First-principles data

r²SCAN predicts that a vacancy on O's site in indium gallium zinc oxide [R3m, rhombohedral] (ordered model, O site coordinated by 1 Ga and 3 Zn, charge state +2) (remark: a lower structure may have been missed; this charge state may not be the stable one) has a shortest vacancy–Ga distance of 2.27 Å, a vacancy–Zn distance (3 nearest Zn atoms) of 2.41 Å and a vacancy–O distance (3 nearest O atoms) of 2.49 Å.
HSE06-D3(BJ)//r2SCAN+rVV10 predicts that the reaction BuPO3H2 → O2P(OH)Bu* + H* (by O-H scission, opening one of the surface's Si-O bonds; BuPO3H2 = butylphosphonic acid) on SiOCH, modeled as methylated amorphous SiO₂ with 2.8 Si-CH₃ and 1.4 OH per nm² (simulation cell cross-section 1.45 nm²) (remark: not checked against measurements; one patch of a glass that a learned potential made; the slab may have a lower form) has a reaction energy with the products still adsorbed, referenced to the separated reactants of -0.68 eV.